DFT results

We ran DFT-PBE on LaCr2BO6 (R32, rhombohedral) (remark: not the ground state) and found that its D_calc is 5.394 g/cm3, its mean NN distance is 1.758 Å, its a-axis lattice constant is 5.061 Å, its lattice constant c is 14.56 Å and its Cr-site bond length averaged over the 6 nearest neighbours is 2.055 Å.

We ran PBE0 on ScGa3O6 (R3, rhombohedral) and found that its calculated lowest direct bandgap is 5.856 eV.

We ran DFT-r2SCAN on Cu2SbBr (R-3m, rhombohedral) and found that its N(E) within ~0.2 eV of E_F is 0.319 states/eV per atom and its mean Fermi speed is 7.232 10⁵ m/s.

We ran Stillinger-Weber (force field) on Cd2ZnSeTe2 (Imm2) (+3% biaxial strain in the (100) plane, other dimensions held) and found that its E(ε) − E(0) is 19.14 meV/atom and its direction-averaged in-plane stress σ_ip (positive for tension) is 3.248 GPa.

We ran DFT-PBEsol on La4ZrSi2O12 (R-3, rhombohedral) and found that its calculated bandgap is 3.85 eV.

When Pb2ZrTiO6 (Pmm2, orthorhombic) (ε_[001] = -2%, uniaxial) is calculated with DFT-PBE (remark: doubtful), the directionally averaged hole effective mass (harmonic mean) is 0.570 mₑ.

When AlB5N3P3 (Cm) (-2.4% biaxial strain in the (001) plane, other dimensions held) is calculated with GFN1-xTB (tight binding) (remark: doubtful), the conduction-band effective mass is 1.61 mₑ.

When Ge2TeSe (Pmc21) is calculated with rev-vdW-DF2, the volume is 26.1 A^3/atom.

We ran PET-OMAD-S (machine-learned potential) on 2H-ZnSe (+1% [0001] uniaxial strain, lateral dimensions fixed) and found that its E(ε) − E(0) is 0.843 meV/atom and its uniaxial stress σ (positive in tension) is 1.182 GPa.

When PdNi3 (P4/mmm) (-3.6% uniaxial strain along [110]) is calculated with revPBE, the N(E) within ~0.2 eV of E_F is 1.737 states/eV per atom, the spin polarization near E_F is -79.47 % and the largest on-site spin moment is 0.744 μB.

We ran DFT-PBEsol on MnFeAsCl (P3m1) (at 4 GPa) and found that its mean Fermi speed is 2.449 10⁵ m/s and its largest on-site spin moment is 3.450 μB.

When a 2D form of WS2 (both in-plane lattice constants changed by +1%) is calculated with DFT-PBE, the E(ε) − E(0) is 2.999 meV/atom and the mean normal membrane stress (tension positive) is 1.702 N/m.

When graphane (CH) (P-3m1, trigonal) is calculated with PBE+D3(BJ), the calculated lowest direct bandgap is 3.752 eV.

When HfTaS3Se (P3m1) (-1.5% uniaxial strain along [1-100]) is calculated with PBE+D3(BJ), the volume is 20.4 A^3/atom.

When NaLi2F3 (P2/m, monoclinic) is calculated with PET-MAD-S 1.6 (machine-learned potential), the lowest q = 0 optical phonon frequency ν_opt (minus sign if imaginary) is -49.28 cm⁻¹.

We ran HSE06@PBE on Tl2ZnCl4 (P2_1, monoclinic) (same cell size and shape as Tl2ZnBr4) and found that its calculated lowest direct bandgap is 4.915 eV.